Simulation summary

[PBEsol on HSE06 geometries] SiO2 on 4H-SiC(11-20), Si vacancy (charge +1; spin moment 1 μB; 2.2 Å into the 4H-SiC from the interface; nearest its centre are C at 0.5 Å, C at 1.6 Å and C at 1.7 Å) in a stack (remark: atoms' shifts narrowly missed their lab check; one small model of the interface; includes a wider rearrangement of the stack; atoms move off their sites): initial-state ΔBE(Si 2p) due to the defect (single atom, 3rd highest ΔBE of 3 site types 3.0 Å from defect center) = 0.52 eV, initial-state Si 2p core-level shift (CLS) in binding energy due to the defect for a single atom at 3.0 Å from its centre (2nd highest in value of 3 inequivalent sites there) = 0.58 eV, initial-state ΔBE(Si 2p) due to the defect (single atom, highest ΔBE of 3 site types 3.0 Å from defect center) = 1.34 eV, defect-induced Si 2p BE shift without final-state effects (mean of 3 atoms 3.1 Å from the defect center, lower signed value of the 2 site types there) = 0.30 eV, average initial-state Si 2p BE shift due to the defect for the 3 atoms in the higher-valued of 2 groups 3.1 Å from its center = 0.46 eV, defect-induced initial-state ΔE_B(C 1s) for one atom at a distance of 3.2 Å from the defect center = 0.61 eV
[PBEsol on HSE06 geometries] coherent Si0.5Ge0.5/Si(001) heterostructure with Si0.5Ge0.5 strained to the substrate, Si vacancy (charge -1; spin moment 1 μB; 4.9 Å into the Si0.5Ge0.5 from the interface; nearest its centre are Si at 1.9 Å, Si at 1.9 Å and Ge at 2.0 Å) in a stack (remark: atoms' shifts narrowly missed their lab check; one small model of the interface): defect-induced initial-state ΔE_B(Si 2p) for one atom at a distance of 4.4 Å from the defect center = -0.17 eV
[PBEsol on HSE06 geometries] SiO2 on (001) silicon under 1.5% in-plane biaxial compression, O vacancy (charge 0; 2.7 Å into the amorphous SiO2 from the interface; nearest its centre are Si at 1.2 Å, Si at 1.5 Å and O at 2.2 Å) in a stack (remark: atoms' shifts narrowly missed their lab check; one small model of the interface): defect-induced initial-state ΔE_B(Si 2p) for one atom at a distance of 1.2 Å from the defect center = -0.12 eV, defect-induced initial-state ΔE_B(Si 2p) for one atom at a distance of 1.5 Å from the defect center = -0.17 eV, defect-induced initial-state ΔE_B(O 1s) for one atom at a distance of 2.2 Å from the defect center = 0.07 eV, defect-induced ΔE_B(O 1s) (initial state, one atom 2.4 Å from the defect center, lower of 2 distinct values there) = 0.03 eV, defect-induced initial-state O 1s binding-energy shift for one atom 2.4 Å from the defect center (higher-valued of 2 site types at that distance) = 0.10 eV, defect-induced ΔE_B(O 1s) (initial state, one atom 2.5 Å from the defect center, lower of 2 distinct values there) = -0.05 eV
[PBEsol on HSE06 geometries] HfO2/SiO2 dielectric stack on the (001) surface of Si0.75Ge0.25 constrained in plane to the Si lattice constant, C on Si's site with added H (charge 0; spin moment 1 μB; 3.1 Å into the Si0.75Ge0.25 from the Si0.75Ge0.25/SiO2 interface at the channel's upper face; nearest its centre are C at 0.6 Å, H at 0.6 Å and Si at 2.1 Å) in a stack (remark: atoms' shifts narrowly missed their lab check; one small model of the interface; the alloy is an ordered stand-in): defect-induced Si 2p BE shift without final-state effects (mean of 2 atoms 3.9 Å from the defect center, lower signed value of the 2 site types there) = -0.03 eV, defect-induced initial-state Si 2p binding-energy shift for one atom 3.9 Å from the defect center (higher-valued of 2 site types at that distance) = 0.10 eV, defect-induced Si 2p core-level binding energy shift (initial-state approximation, mean of 3 atoms at 4.0 Å from the defect centre) = -0.08 eV, defect-induced initial-state ΔE_B(Si 2p) for one atom at a distance of 4.2 Å from the defect center = -0.03 eV, defect-induced initial-state ΔE_B(Ge 2p) for one atom at a distance of 4.3 Å from the defect center = 0.02 eV
[PBEsol on HSE06 geometries] Si4O5N2 on Si(001), O vacancy with added F (charge 0; spin moment 1 μB; 2.1 Å into the amorphous Si4O5N2 from the interface; nearest its centre are Si at 0.5 Å, O at 1.4 Å and O at 1.5 Å) in a stack (remark: atoms' shifts narrowly missed their lab check; one small model of the interface): defect-induced initial-state ΔE_B(Si 2p) for one atom at a distance of 3.2 Å from the defect center = -0.03 eV, defect-induced initial-state ΔE_B(Si 2p) for one atom at a distance of 3.5 Å from the defect center = -0.56 eV, defect-induced initial-state ΔE_B(O 1s) for one atom at a distance of 3.7 Å from the defect center = 0.07 eV, defect-induced initial-state ΔE_B(O 1s) for one atom at a distance of 3.8 Å from the defect center = -0.02 eV, defect-induced initial-state ΔE_B(O 1s) for one atom at a distance of 3.9 Å from the defect center = -0.03 eV, defect-induced initial-state ΔE_B(N 1s) for one atom at a distance of 4.2 Å from the defect center = 0.08 eV